{"compound": "α-cristobalite SiO2(101) surface with 4.9 single silanol groups per nm²", "system": "band of the O-H stretch of OH bonded to Si (2 modes per cell) at the reacting site before the step O-H* + RuCp2 → O-Ru(C5H5)* + CpH, lateral cell size 1.6 nm²", "method": "PBEsol", "remark": "not checked against measurements", "infrared intensity (per cell, field normal to the surface) [km/mol]": 3.4}
{"compound": "clean Si(111)-2×2 with adatoms", "system": "band of the twist of SiH2 bonded to Cl and Si (one mode per cell) at the reacting site after the step SiH2Cl2(g) → SiH2Cl* + Cl* (at an adatom and the nearest rest atom (bare Si and bare Si)), lateral cell size 1.5 nm²", "method": "r²SCAN+rVV10", "remark": "not checked against measurements; this method's intensities are noisy on Si and Ge, and weak ones by twofold or more; the product may have lower forms", "infrared intensity (per cell, field normal to the surface) [km/mol]": 0.0}